NbSiBi (space group P4/nmm) was studied in DFT (r2SCAN), where its mean atomic volume equals 20 Å³ per atom.
cubic ScHfCuGa (space group F-43m) was studied in DFT-PBEsol, where its mean atomic volume equals 17 Å³ per atom.
Within EAM (force field), MgAu2Al (space group I4/mmm) (remark: doubtful: it relaxed to a cell whose proportions differ from the given one's by over 8%) is found to have a mean atomic volume of 18 Å³ per atom.
Li3Lu3SeS5 (space group Cm) was studied in hybrid DFT (HSE06), where its mean atomic volume equals 20 Å³ per atom.